Calculated properties

## Au2MoTi2 [I4/mmm, tetragonal]
DFT (r2SCAN) results
bulk modulus: 172 GPa

## La3ThW6O24 [P-1]
hybrid DFT (HSE06) results
formation energy: -2.68 eV/atom

## Al4GeMn4 [P4/nmm, tetragonal]
DFT (r2SCAN) results
formation energy: -0.28 eV/atom

## O2Ti [Fd-3m, cubic]
DFT (r2SCAN) results
computed least direct gap: 2.23 eV
lab value: O2Ti (anatase, I41/amd): smallest direct gap 3.5 eV